We ran HSE06//r2SCAN+rVV10 on the removal of one surface atom as GaCl3(g) on surface formed by adsorbing HCl on bare GaN(101̄0) at an areal density of 6.1 nm⁻² (simulation cell with a 0.99 nm² cross-section parallel to the surface) (remark: not checked against measurements; an upper bound) and found that its lowest-energy removal cost among the sites examined, any ligands taken off the surface is 5.20 eV.
When the removal of one surface atom as GeF4(g) on initially bare Si0.5Ge0.5(100), with buckled dimers (p(2×2)), after adsorbing 4.9 F per nm² (simulation cell with a 1.23 nm² cross-section parallel to the surface) is calculated with r2SCAN+rVV10 (remark: not checked against measurements; a rebuilt layer, which a real surface needn't reach; an upper bound; one random arrangement of the alloy), the lowest-energy removal cost among the sites examined, any ligands taken off the surface is 7.96 eV.